Computed values

At the r2SCAN+U level, Mg3V2O5 [C2/m] shows a formation energy of -2.7 eV atom⁻¹.
According to r2SCAN, Mg2PtO4 [I-42d] has a B_0 of 161 GPa.
According to r2SCAN+rVV10, NdTa2O6F [Imma] has a shear modulus G of 99 GPa and an elastic modulus of 245 GPa.
At the r2SCAN level, a neutral O vacancy in Ba2TiTaO6 [Fm-3m] (O-rich) shows an E_f of 6.8 eV.
According to HSE06, CaLaAlSiN4 [P2_1] has a magnetic moment per atom of 0.0 μB per atom.
At the r2SCAN level, Hf2TaN2 [P4/nmm] shows a volume per atom of 13 A^3/atom.
At the HSE06 level, Cu2Ti5O11 [P-1] shows a calculated energy band gap of 2.3 eV.
According to r2SCAN, the Ni2CuAl(331) surface [Fm-3m] has a workfunction of 4.7 eV.
At the r2SCAN level, ordered RuGe0.125Si0.875 [Pm-3m] shows a B_0 of 275 GPa.
At the r2SCAN level, Y3BiO6 [Ia-3] shows a density of 6.14 g/cm3, a signed distance to the hull of all other phases (positive above) of 40 meV atom⁻¹ and a cohesive energy of the solid of 6.36 eV atom⁻¹.
At the r2SCAN level, the Ba3BeO4(11-26) surface [R-3c] shows a γ_surf of 0.7 J/m².
According to r2SCAN+rVV10, Ca3Nb2S7 [Cmc2_1] has a B_0 of 72 GPa.